[DFT-PBEsol] monoclinic KO₃Cl, neutral vacant K site, supercell of 40 atoms: net spin moment of the cell = 1 μB, largest spin moment on one atom = 0.048 μB
[DFT (LDA)] ordered Al₀.₇₅In₀.₂₅N [Pm3̄m], neutral vacant N site (next to 6 Al), supercell of 32 atoms: calculated widest gap near the Fermi level = 1.876 eV, calculated gap between filled and empty levels = 0.000 eV
[DFT-PBE] Mn₃Pd₂Au (010) [Cmmm], slab thickness = 6.0 Å: density of states within about 0.2 eV of the Fermi level = 0.585 states/eV per atom, spin polarisation near the Fermi level = -39.35 %, largest spin moment on one atom = 4.312 μB
[DFT-PBEsol] Mg₃AlSi₈ [R3̄m]: bulk modulus = 69 GPa
[MACE-MPA-0 (machine-learned potential)] K3BiO3 [P213], Pb substituting for Bi, 1 in 4: substitution energy = 0.96 eV
[vdW-DF2] GeSb2Se4, neutral Ge-on-Sb antisite (site 2 of 2) in a sheet, 28-atom cell, from the pure elements (remark: doubtful: it includes the strain energy of another functional's geometry): formation energy = -0.45 eV
[DFT-PBE] Si₅C (100) [Imm2], slab thickness = 3.5 Å: electron affinity = 4.32 eV
[revPBE] InGa2P3 [Imm2], (010) surface, 11.8 Å film (remark: doubtful: it includes the strain energy of another functional's geometry): surface energy = 0.59 J/m2
[DFT-PBEsol] MnAs (001) [Pnma], slab thickness = 6.0 Å: mean distance to the nearest neighbour = 2.375 Å, distance between the film's outermost nuclei = 5.306 Å, shortest distance between two atoms = 2.333 Å
[HSEsol] InAlO₃ [R32]: calculated band gap = 3.89 eV
[DFT-PBE] Cd₄Hg₂STe₅ [P3m1], neutral Hg-on-Te antisite defect (site 4 of 5), supercell of 36 atoms: mean outward shift of the defect site's first shell of neighbours = 0.114 Å, largest shift of a host atom = 0.214 Å
[revTPSS] galena (PbS) [Fm-3m], (001) surface, 6.0 Å film: ionization energy = 4.51 eV; vs measured: PbS (Fm-3m): ionisation energy = 5 eV (photoemission threshold)
[DFT (LDA)] ordered W₀.₅Mo₀.₅ (010) [Cmmm], slab thickness = 6.7 Å: density of states within about 0.2 eV of the Fermi level = 0.825 states/eV per atom
[PET-OMat-S (machine-learned potential)] Pb₂SiGeSn₂ [P3m1]: elastic constant C44 = 16.87 GPa, highest zone-centre vibration of the computed cell = 281.7 cm⁻¹, energy of mixing from Si3GeSn2 and Pb3GeSn2 in the P3m1 structure = 66.27 meV/atom
[DFT-PBEsol] In₄SnPb₃ [I4̄2m]: density of states within about 0.4 eV of the Fermi level = 0.548 states/eV per atom
[SevenNet-l3i5 (machine-learned potential)] Al3As2Sb [Imm2], (100) surface, 8.3 Å film: surface energy = 0.57 J/m2